Calculated properties

Crystal & Space group & Functional & Largest atomic moment [μB] & Magnetisation [T] & Size of the spin polarisation at Fermi level [%] & Lead of parallel spins over the best other order [meV per magnetic atom] \\
\hline
VCo2Zn & Fm-3m & DFT-r2SCAN & 1.35 & 0.00 & 0.0 & -87 \\